Crystal; Space group; System; Method; Remark; Result
Sr2Cu2HfS5; C2/m; -; r2SCAN; -; "F_vib including zero-point energy at 50 K 32 meV per atom; F_vib including zero-point energy at 100 K 28 meV per atom; F_vib including zero-point energy at 200 K 9 meV per atom; F_vib including zero-point energy at 298 K -21 meV per atom; F_vib including zero-point energy at 600 K -156 meV per atom; F_vib including zero-point energy at 1000 K -394 meV per atom"
CaAu2Si2; I4/mmm; -; r2SCAN; -; "plasma frequency along the a axis 5.5 eV; c-axis plasma frequency 6.1 eV"
MgZn2N2; P-3m1; -; HSE06 + spin-orbit coupling; -; S_undoped(900 K) -601 uV/K
BaAl2Si3O4N4; Cmc2_1; holes; HSE06 + spin-orbit coupling; -; "thermoelectric power (TEP) at 600 K with doping of 1e+18 per cubic centimetre 741 uV/K; thermoelectric power (TEP) at 600 K with doping of 1e+19 per cubic centimetre 542 uV/K; thermoelectric power (TEP) at 600 K with doping of 1e+20 per cubic centimetre 344 uV/K; thermoelectric power (TEP) at 600 K with doping of 1e+21 per cubic centimetre 150 uV/K"
Rb2O2; Immm; -; r2SCAN; -; "per-axis rms displacement of Rb atoms from equilibrium at 298 K 0.136 Å; per-axis rms displacement of O atoms from equilibrium at 298 K 0.141 Å"
MoAl4; Cm; T = 600 K; r2SCAN; "metallic, and in good metals electrons carry most of the heat; the lattice part leaves out scattering by electrons, so may be too high"; "lattice thermal conductivity (κl) along [100] 2.9 W/m·K; lattice thermal conductivity κl in the b direction 1.7 W/m·K; c-axis lattice thermal conductivity 2.4 W/m·K"
Ba4SnP4; P4_2/nmc; -; r²SCAN+rVV10; -; "F_vib including zero-point energy at 50 K 24 meV per atom; F_vib including zero-point energy at 100 K 18 meV per atom; F_vib including zero-point energy at 200 K -7 meV per atom; F_vib including zero-point energy at 298 K -43 meV per atom; F_vib including zero-point energy at 600 K -199 meV per atom; F_vib including zero-point energy at 1000 K -464 meV per atom"
CaMgGe; P-62m; -; r²SCAN + spin-orbit coupling; The undoped crystal's own electrons and holes change the coefficient by 10 μV/K or more up to 10¹⁸ per cm³ at 300 K, up to 10¹⁹ at 600 K and up to 10²⁰ at 900 K, and the second set's often at heavier doping and lower temperature too. Those values, of which some even have their sign reversed, hang on the gap, and on giving electrons and holes the same relaxation time. r2SCAN usually makes a gap too narrow. HSE06 gives these bands a gap of 0.24 eV; "intrinsic Seebeck coefficient at room temperature with DOS scattering -138 uV/K; intrinsic Seebeck coefficient at 600 K with DOS scattering -90 uV/K; intrinsic Seebeck coefficient at 900 K with DOS scattering -71 uV/K"